Calculated properties

hydroxylated α-cristobalite SiO₂(101) (single silanols, 4.9 OH/nm²), band of the scissor of CH2 bonded to C and O (one mode per cell) at the reacting site after the step O-H* + SiMe3(OEt) → O-SiMe2(OEt)* + CH4, cell area 1.6 nm²; DFT (PBEsol) (remark: not checked against measurements; the product may have lower forms); infrared intensity (per cell, field normal to the surface): 1.4 km/mol